Computed values

At the r²SCAN+rVV10 level, (C2H6OS)(CH2Cl2) [P-1] shows a size of the S NMR quadrupolar coupling CQ of 33.3 MHz and a highest ν_NQR(S) of 16.9 MHz.